## K2ZnCl2F2 (I4/mmm, No. 139)
DFT-r2SCAN results
optical dielectric constant calculated with r2SCAN: 2.52

## Rb5S2Cl (P2_1/c, No. 14)
DFT-r2SCAN results
optical dielectric constant calculated with r2SCAN: 2.99

## CuGaBr4 (P-42c, No. 112)
DFT-r2SCAN results
optical dielectric constant calculated with r2SCAN: 3.89

## N2IO6Br (P1)
DFT-r2SCAN results
optical dielectric constant calculated with r2SCAN: 3.18